According to PBEsol, Al substituting for Mg in MgZnO2 (P4/mmm) (1 in 8) has a computed largest gap near EF of 1.444 eV and a computed E_LUMO − E_HOMO of 0.000 eV. In the lab, Mg0.5Zn0.5O (alloy) shows a band gap of 4.5 eV (film, metastable solid solution).
According to PBEsol, a neutral oxygen vacancy defect (site 3 of 3) in B-Ta2O5 (28-atom cell) has a computed largest gap near EF of 2.052 eV and a computed E_LUMO − E_HOMO of 0.461 eV. As measured, Ta2O5 (phase not stated) has a band gap of 4.0 eV (n-type).
According to HSE06@PBE, neutral antisite indium on the gallium sublattice in In3GaN4 (No. 186) (32-atom cell) has a computed largest gap near EF of 1.171 eV and a computed E_LUMO − E_HOMO of 1.171 eV.
At the PBEsol+D3(BJ) level, B6P5As (Cm) shows a computed largest gap near EF of 1.057 eV and a computed E_LUMO − E_HOMO of 1.057 eV.